Compound, Symmetry, Case, Functional, D(E) averaged from about 0.2 eV below to about 0.2 eV above EF [states/eV per atom]
InNbO3, R32, on the lattice of InVO3, DFT-PBE, 0.340